DFT results

crystal & symmetry & case & functional & remark & result \\
\hline
cubic yttrium(III) oxide & - & Y-site Sn, Wyckoff site 8a, x = 0, y = 0, z = 0 & r2SCAN with HSE06 band edges & - & photoluminescence linewidth at 300 K for recombination of a valence-band hole with the defect in charge state -1 0.68 eV \\
NaTa₃O₈ (sodium tantalum oxide) & No. 72 & O-site N, 16k site at (0.19, 0.36, 0.3) & r2SCAN with HSE06 band edges & further charges may be stable & emission linewidth at 300 K for electron capture by the 0 charge state 0.65 eV \\
potassium metatitanate (K₂TiO₃) & No. 63 & Ti-site Al & r2SCAN with HSE06 band edges & - & emission linewidth at 300 K for electron capture by the 0 charge state 0.71 eV \\
ordered In₀.₇₅Al₀.₂₅Sb & No. 215 & Sb antisite on the In site & r2SCAN+rVV10 with HSE06 band edges & further charges may be stable & emission linewidth at 300 K for electron capture by the +2 charge state 0.18 eV \\
Ti(SeO3)2 & P21/c & V on Ti's site & r2SCAN with HSE06 band edges & - & emission linewidth at 300 K for electron capture by the +1 charge state 0.62 eV \\
GaSe₂ (gallium selenide) & No. 1 & Se-site O, Wyckoff site 1a, x = 0.84, y = 0.42, z = 0.97 & r2SCAN+rVV10 with HSE06 band edges & - & photoluminescence linewidth at 300 K for recombination of a valence-band hole with the defect in charge state -1 0.34 eV \\
columbite-type zinc metavanadate & - & Zn-site Al & r2SCAN with HSE06 band edges & further charges may be stable & photoluminescence linewidth at 300 K for recombination of a valence-band hole with the defect in charge state 0 0.53 eV \\
brannerite-type magnesium metavanadate & - & O self-interstitial & r2SCAN with HSE06 band edges & - & photoluminescence linewidth at 300 K for recombination of a valence-band hole with the defect in charge state -2 0.61 eV \\
Cu₂MgSiTeSe₃ & No. 8 & Si-site P & r2SCAN with HSE06 band edges & - & photoluminescence linewidth at 300 K for recombination of a valence-band hole with the defect in charge state 0 0.23 eV \\
delta-GaSe & P63mc & Cl on Se's site, site 2a at 0 0 0.36 & r2SCAN+rVV10 with HSE06 band edges & - & photoluminescence linewidth at 300 K for recombination of a valence-band hole with the defect in charge state 0 0.45 eV \\
cubic perovskite strontium metasilicate & - & O-site C & r2SCAN with HSE06 band edges & further charges may be stable & photoluminescence linewidth at 300 K for recombination of a valence-band hole with the defect in charge state -1 0.72 eV \\
Ba₃(VO)₂(PO₄)₄ & No. 2 & O vacancy, Wyckoff site 2i, x = 0.47, y = 0.02, z = 0.19 & r2SCAN with HSE06 band edges & further charges may be stable & photoluminescence linewidth at 300 K for recombination of a valence-band hole with the defect in charge state +1 0.68 eV \\
Ca₄AsPO & No. 107 & O vacancy & r2SCAN with HSE06 band edges & further charges may be stable & photoluminescence linewidth at 300 K for recombination of a valence-band hole with the defect in charge state 0 0.34 eV \\
MgSiAsP & No. 24 & Si-site Nb & r2SCAN with HSE06 band edges & - & emission linewidth at 300 K for electron capture by the +1 charge state 0.21 eV \\
BaTe3 & P-421m & I on Te's site, site 4e at 0.2 0.7 0.5 & r2SCAN+rVV10 with HSE06 band edges & further charges may be stable & photoluminescence linewidth at 300 K for recombination of a valence-band hole with the defect in charge state 0 0.34 eV \\
paracelsian-type SrGa₂Si₂O₈ & - & Sr vacancy & r2SCAN with HSE06 band edges & further charges may be stable & emission linewidth at 300 K for electron capture by the -1 charge state 0.78 eV \\
silicon(IV) sulfide (SiS₂) & No. 14 & S antisite on the Si site & r2SCAN+rVV10 with HSE06 band edges & - & photoluminescence linewidth at 300 K for recombination of a valence-band hole with the defect in charge state -1 0.50 eV \\
LiNbO3-type magnesium metatitanate & - & Ti-site Nb & r2SCAN with HSE06 band edges & - & photoluminescence linewidth at 300 K for recombination of a valence-band hole with the defect in charge state 0 0.48 eV \\
Ag2ScInO4 & P-3m1 & O vacancy, site 2d at 1/3 2/3 0.08 & r2SCAN with HSE06 band edges & further charges may be stable & emission linewidth at 300 K for electron capture by the +2 charge state 0.38 eV \\
3C-carborundum & No. 216 & C-site Al & HSE06 hybrid DFT & further charges may be stable & photoluminescence linewidth at 300 K for recombination of a valence-band hole with the defect in charge state -1 0.41 eV \\
MgBeSn2P4 & I-4 & interstitial H & r2SCAN with HSE06 band edges & - & photoluminescence linewidth at 300 K for recombination of a valence-band hole with the defect in charge state -1 0.33 eV \\
carbon (C) & No. 227 & Cu substitutional & r2SCAN with HSE06 band edges & - & emission linewidth at 300 K for electron capture by the 0 charge state 0.32 eV \\
TiSn3O8 & Immm & interstitial H & DD-RSH-CAM & further charges may be stable & photoluminescence linewidth at 300 K for recombination of a valence-band hole with the defect in charge state 0 0.74 eV \\
ordered Ba₁.₅Sr₀.₅ZnWO₆ & No. 160 & O vacancy, site multiplicity 9, Wyckoff letter b, coordinates 0.17, 0.83, 0.08 & r2SCAN with HSE06 band edges & further charges may be stable & photoluminescence linewidth at 300 K for recombination of a valence-band hole with the defect in charge state 0 0.71 eV \\